DFT results

Crystal  Space group  Theory  me* [m_e]
tetragonal Pb2SnZrO6  P4/mmm  r²SCAN  0.30